Calculated properties

## PdIrGe in P4/nmm
LDA (VWN) results
density of states N(E) averaged over approximately E<sub>F</sub> ± 0.2 eV: 0.668 states/eV per atom

## NbSnS2Se2 in P-3m1, -2.4% biaxial strain in the (0001) plane
LDA results
density of states N(E) averaged over approximately E<sub>F</sub> ± 0.2 eV: 0.324 states/eV per atom
elastic strain energy: 13.14 meV per atom
mean biaxial stress (tension positive): -4.255 GPa

## Ti3In5 in Pmmm
SCAN results
density of states N(E) averaged over approximately E<sub>F</sub> ± 0.2 eV: 0.540 states/eV per atom

## Sr2Ir2GaSi in P4mm, on the lattice of Sr2Ir2GaGe
LDA results
density of states N(E) averaged over approximately E<sub>F</sub> ± 0.2 eV: 0.493 states/eV per atom

## tetragonal HfTi<sub>3</sub>C<sub>2</sub>N<sub>2</sub> in I4/mmm
mBEEF results
density of states N(E) averaged over approximately E<sub>F</sub> ± 0.2 eV: 0.307 states/eV per atom

## cubic Pd<sub>4</sub>SnBi in F-43m
rev-vdW-DF2 results
density of states N(E) averaged over approximately E<sub>F</sub> ± 0.2 eV: 1.087 states/eV per atom
c<sub>11</sub>: 114.8 GPa
c<sub>12</sub>: 130.3 GPa
c<sub>44</sub>: 2.08 GPa

## SrCu4As2 in R-3m
WC results
density of states N(E) averaged over approximately E<sub>F</sub> ± 0.2 eV: 0.243 states/eV per atom

## Ni2AlSi2 in P-3m1
GGA-PBEsol results
density of states N(E) averaged over approximately E<sub>F</sub> ± 0.2 eV: 0.282 states/eV per atom

## Mo<sub>2</sub>GaC MAX phase in P6<sub>3</sub>/mmc, +2% uniaxial strain along [1-100]
OFR2 results
density of states N(E) averaged over approximately E<sub>F</sub> ± 0.2 eV: 0.581 states/eV per atom

## cubic LaZr<sub>3</sub>N<sub>4</sub> in Pm-3m
N12-SX results
density of states N(E) averaged over approximately E<sub>F</sub> ± 0.2 eV: 0.243 states/eV per atom

## orthorhombic YNiB<sub>2</sub> in Amm2
r2SCAN+rVV10 results
density of states N(E) averaged over approximately E<sub>F</sub> ± 0.2 eV: 0.572 states/eV per atom
Fermi velocity averaged over the Fermi surface: 2.842 10⁵ m/s

## trigonal NiCu<sub>2</sub>Al<sub>3</sub> in P-3m1
GGA-PBEsol results
density of states N(E) averaged over approximately E<sub>F</sub> ± 0.2 eV: 0.202 states/eV per atom
polycrystalline shear modulus in the Voigt-Reuss-Hill approximation: 62.63 GPa
Hill-averaged Young's modulus: 164.7 GPa
c<sub>11</sub>: 266.1 GPa
c<sub>12</sub>: 101.7 GPa
c<sub>13</sub>: 73.67 GPa

## hexagonal TiAuZn in P6<sub>3</sub>/mmc
TM results
density of states N(E) averaged over approximately E<sub>F</sub> ± 0.2 eV: 0.582 states/eV per atom

## tetragonal HfZr<sub>3</sub>Ag<sub>2</sub> in P4mm
vdW-DF3-opt1 results
density of states N(E) averaged over approximately E<sub>F</sub> ± 0.2 eV: 0.636 states/eV per atom

## orthorhombic Ru<sub>5</sub>Cu<sub>3</sub> in Amm2
HSE results
density of states N(E) averaged over approximately E<sub>F</sub> ± 0.2 eV: 0.614 states/eV per atom

## orthorhombic NbTiC<sub>2</sub> in Pmmn
GGA-PBEsol results
density of states N(E) averaged over approximately E<sub>F</sub> ± 0.2 eV: 0.315 states/eV per atom
polycrystalline shear modulus in the Voigt-Reuss-Hill approximation: 214.4 GPa
Hill-averaged Young's modulus: 517.6 GPa
Voigt-Reuss-Hill Poisson ratio ν<sub>VRH</sub>: 0.207
isotropic aggregate V<sub>P</sub>: 9.428 km/s
speed of sound (shear waves, polycrystal): 5.730 km/s

## tetragonal Mo<sub>2</sub>Ru in I4/mmm, on the lattice of Ta2Ru
rMS-RPBEl results
density of states N(E) averaged over approximately E<sub>F</sub> ± 0.2 eV: 1.240 states/eV per atom
Fermi velocity averaged over the Fermi surface: 4.013 10⁵ m/s

## Rh2PdZn3 in P4/mmm, at 8 GPa
BEEF-vdW results
density of states N(E) averaged over approximately E<sub>F</sub> ± 0.2 eV: 0.405 states/eV per atom

## Ta2PtAl3 in R-3m
AM05 results
density of states N(E) averaged over approximately E<sub>F</sub> ± 0.2 eV: 0.438 states/eV per atom

## Au2CdZn in P4/mmm
r²SCAN results
density of states N(E) averaged over approximately E<sub>F</sub> ± 0.2 eV: 0.231 states/eV per atom

## ZrVNb2N4 in Pmm2, on the lattice of ZrTaNb2N4
HSE results
density of states N(E) averaged over approximately E<sub>F</sub> ± 0.2 eV: 0.354 states/eV per atom

## tetragonal CaMgZn<sub>2</sub>In in I-4m2
HSE03 results
density of states N(E) averaged over approximately E<sub>F</sub> ± 0.2 eV: 0.422 states/eV per atom

## NiAs-type ScTe in P6<sub>3</sub>/mmc, +1% uniaxial strain along [1-100]
AM05 results
density of states N(E) averaged over approximately E<sub>F</sub> ± 0.2 eV: 0.855 states/eV per atom

## tetragonal Sr<sub>2</sub>CaAg<sub>3</sub> in P4/mmm
OFR2 results
density of states N(E) averaged over approximately E<sub>F</sub> ± 0.2 eV: 0.773 states/eV per atom